Calculations on a (11-20) slab of ordered In0.5Al0.5P (P3m1, no. 156) (10.0 Å thick film) with DFT (PBEsol) yield a mean distance to the nearest neighbour of 2.391 Å, a distance between the film's outermost nuclei of 8.634 Å and a shortest distance between two atoms of 2.313 Å.
Calculations on a (11-20) slab of cadmium tin arsenide (R-3m, no. 166) (6.0 Å thick film) with r2SCAN meta-GGA yield a mean distance to the nearest neighbour of 2.688 Å, a distance between the film's outermost nuclei of 4.052 Å and a shortest distance between two atoms of 2.662 Å.
With DFT (PBEsol), we obtain for the (11-20) surface of PtCoOSe (R3m) (4.6 Å film) a mean distance to the nearest neighbour of 1.994 Å, a distance between the film's outermost nuclei of 3.668 Å and a shortest distance between two atoms of 1.845 Å.
With rev-vdW-DF2, we obtain for a nanosheet of NiSnO2Cl2 (Pmm2, no. 25) (2 ML) a mean distance to the nearest neighbour of 2.185 Å, a height between the outermost atoms of 12.97 Å and a mean spacing of the layers of 7.700 Å.